Calculated properties

We ran LDA on Al4AsPSb2 in P2/m, #10 (remark: doubtful: it includes the strain energy of another functional's geometry) and found that its E_mix (ref. Al2AsSb and Al2PSb, both R-3m) is 3.630 meV/atom.